Simulation summary

Within HSE, Rb$_2$Ag$_2$ZrSe$_4$ in C222 (external pressure of 4 GPa) is found to have an energy at which optical absorption first reaches 10 per micrometre of 3.442 eV, an optical reflectance for 589 nm light of 17.86 %, a n(589 nm) of 2.464, an Im(ñ) at 589 nm of 0.000, a n(193 nm) of 1.901 and an Im(ñ) at 193 nm of 1.154.